DFT results

4H-carborundum, Ga<sub>C</sub>, 4H polytype, C(h) site, q = -1, no phonon-carrier scattering, defect concentration 1×10²⁰ cm⁻³, directionally averaged / HSE06 (partly with r2SCAN force constants) + T-matrix and Boltzmann transport (remark: the same calculation in r2SCAN missed its lab check on dopants that give free carriers; the defect's scattering is probably a little low) / κ<sub>L</sub> reduction at 300 K 62 % / Δ(1/κ) at 300 K 3.4 m K/kW
hydroxylated MgO(111), with 13.1 bridging OH per nm², C atom (in CH3O3S; bonded to 3 H and S) of the adsorbed product of the step OH* + MeSO3H → O3SMe* + H2O, coverage 1.09 per nm² / r2SCAN+rVV10 (remark: the product may have lower forms) / bond distance R(C–H) 1.09 Å / bond distance R(C–S) 1.77 Å / height above the topmost non-hydrogen atom of the adsorbate-free surface 2.6 Å
clean Cu(111), reaction HfI4 → HfI3* + I* at a full inhibitor layer of butanethiol (bound by BuSH → C4H9S* + ½ H2; 6.1 per nm²), supercell area 1.48 nm², p<sub>gas</sub> = 10 Pa / transition-state theory on r2SCAN+rVV10 (remark: not checked against measurements; a higher saddle may lie on the way; a product has no bond to the surface, and might desorb; an inhibitor lifts off the surface, over an unknown barrier; an unconfirmed saddle; includes a rearrangement of the surface; the inhibitors move aside, over an unknown barrier; with estimated vibrations) / common logarithm of the net per-site reaction rate in s⁻¹ at 150 °C, competition from other reactions ignored -21.2 / common logarithm of the net per-site reaction rate in s⁻¹ at 250 °C, competition from other reactions ignored -17.4 / common logarithm of the net per-site reaction rate in s⁻¹ at 350 °C, competition from other reactions ignored -14.8
hydroxylated monoclinic HfO2(-111), with 2.3 terminal OH, 2.3 bridging OH and 2.3 H2O per nm², etch step *Hf + *OH + HF(g) + HF(g) → *Hf-F + HF(g) + H2O(g) (HF turning OH into H2O, with a second HF as the proton's relay), 1.31 nm² cell / HSE06-D3(BJ)//r2SCAN+rVV10 (remark: not checked against measurements; a barrierless path may exist; a higher saddle may lie on the way; a lower path may exist; the product is barely a minimum; the saddle covers only a later part of the step; the saddle covers only part of the step) / reverse barrier height referenced to the adsorbed products 0.06 eV
one Ni atom on free-standing monolayer h-BN with a 21.8° tilt boundary of pentagons and heptagons, with B-B bonds / HSE06+rVV10 on r2SCAN+rVV10 geometries (remark: the same calculation in r2SCAN+rVV10 missed its lab check) / E<sub>b</sub> at the lowest-energy site, relative to the free atom (positive = bound) 0.75 eV / E<sub>TS</sub> (through-sheet penetration, free atom = 0) 0.85 eV / energy change from an adatom on the pristine sheet to the most stable site -0.52 eV / saddle-point energy for permeation through the sheet, relative to an adatom on the pristine sheet 1.08 eV
clean (10-10)-oriented InN surface, reaction Zn (adatom) + In (top layer) → Zn (top layer) + In (adatom) (an adatom's exchange into the top layer), 1.61 nm² surface cell / RPBE//r2SCAN+rVV10 (remark: not checked against measurements) / reaction energy (ΔE<sub>rxn</sub>) -0.81 eV
the gas-phase ligand exchange SiHCl3 + SiH2I2 → SiHCl2I + SiH2ClI / transition-state theory with Eckart tunneling on r2SCAN-D4//ωB97X-D3(BJ) (remark: not checked against measurements) / log10(k<sub>∞</sub>/cm³ molecule⁻¹ s⁻¹) at 100 °C -37.6 / log10(k<sub>∞</sub>/cm³ molecule⁻¹ s⁻¹) at 200 °C -32.8 / log10(k<sub>∞</sub>/cm³ molecule⁻¹ s⁻¹) at 300 °C -29.7 / log10(k<sub>∞</sub>/cm³ molecule⁻¹ s⁻¹) at 400 °C -27.4
GaF<sub>3</sub>(01-12) with a single GaF<sub>3</sub> unit added, reaction GaCl* + F* + SiCl4(g) → GaCl2* + SiFCl3(g) at the added Ga atom (originally bonded to 6 F), 2.01 nm² surface cell / HSE06-D3(BJ)//r2SCAN+rVV10 (remark: not checked against measurements) / ΔE<sub>uptake</sub> of the ligand -0.70 eV
one In atom on free-standing monolayer 1T-HfS2 with two S vacancies, one in each face and as close as they can be / HSE06+rVV10 on r2SCAN+rVV10 geometries (remark: the same calculation in r2SCAN+rVV10 missed its lab check) / E<sub>b</sub> at the lowest-energy site, relative to the free atom (positive = bound) 2.50 eV / E<sub>TS</sub> (through-sheet penetration, free atom = 0) -1.07 eV / energy change from an adatom on the pristine sheet to the most stable site -0.29 eV / saddle-point energy for permeation through the sheet, relative to an adatom on the pristine sheet 1.14 eV
(001)-oriented monoclinic ZrO<sub>2</sub> after surface hydroxylation (7.5 × 10¹⁴ OH/cm² in bridging sites), Cl atom (in Cl3Hf; bonded to Hf; one of 2 alike) of the adsorbed product of the step O-H* + HfCl4 → O-HfCl3* + HCl, adsorbate coverage of 0.93 per nm² / r2SCAN ΔSCF on r2SCAN+rVV10 geometries (remark: its lab check passed, but had no case like this; the product may have lower forms) / Cl 2p3/2 XPS peak position on a binding-energy scale zeroed at the adsorbate-free surface's vacuum level and calibrated with one measured line 203.22 eV
gaseous FeI(CO), name: carbonyliodoiron / CCSD(T)//ωB97X-D3(BJ) (remark: not checked against measurements; probably a little low, as the bonds to iodine come out too short) / vertical electron affinity EA_v 1.45 eV / first VDE of the corresponding monoanion 1.80 eV
monoclinic HfZrO<sub>4</sub> (hafnium zirconate) (space group Pc), C<sub>O</sub>-v<sub>O</sub> associate, polar orthorhombic phase, Hf and Zr in alternate (001) planes, charge -1, spin 1/2, on the O site with 1 Hf and 2 Zr at a mean 2.11 Å and the O site with 2 Hf and 2 Zr at a mean 2.19 Å, about C1 symmetry, nucleus: O with 2 Zr at 2.13 to 2.18 Å and 2 Hf at 2.13 to 2.28 Å, 2.18 Å from the atom with the most spin / HSE06 (remark: this charge is never the stable one) / a<sub>iso</sub>(¹⁷O) -17.8 MHz / A<sub>dip</sub>(¹⁷O) (A∥ = A<sub>iso</sub> + 2A_dip) -2.22 MHz / ¹⁷O C<sub>Q</sub> -1.18 MHz / electric field gradient asymmetry parameter 0.78 / net unpaired spin inside the atomic Voronoi polyhedron 0.017 electrons / integrated s spin density inside the atomic PAW sphere 0.002 electrons